DFT results

formula	system	method	remark	lowest principal value of the elastic dipole tensor for q = +1, E_F = E_VBM (positive = expansive) [eV]	elastic dipole P_mid (intermediate eigenvalue, positive for outward expansion of the crystal), charge +1, E_F = VBM [eV]	P_1 in the +1 charge state for E_F = E_v (elastic dipole principal values ordered P_1 ≥ P_2 ≥ P_3, positive for dilatation of the crystal) [eV]
4H-SiC	Be–Cl defect pair (Be_Si–Cl_C), lowest-energy structure taken separately for each charge	HSE	not checked against measurements	6.6	11.1	11.7